Calculations on Ca2MgPbGe2 in P-4m2, tetragonal (ordered P-4m2 structure with 67% unlike-atom pairs) with PBE yield an energy relative to the P-4m2 order with 100% unlike pairs of 17.59 meV/atom.
With BLYP, we obtain for Nb4CN3 in Amm2, orthorhombic (Amm2 ordering) (remark: doubtful: it includes the strain energy of another functional's geometry) an energy relative to the Cmm2 order of -2.203 meV/atom.
Calculations on GeSi5 in P3m1, trigonal (ε_[0001] = +2%, uniaxial) with LDA yield a hole mass (harmonic mean over directions) of 0.185 m_e.
With PBE, we obtain for In2GaAlO6 in Cm, monoclinic (uniaxial [010] strain of -3%, laterally clamped) a mean electron effective mass of 0.23 m_e.